Computed values

[PBE+D3(BJ)] Zn3CdSe4 in I-42m (remark: doubtful: the cell and its end members may not have kept one structure): ΔE_mix vs. P4/nmm ZnSe and P4/nmm CdSe = 23.07 meV per atom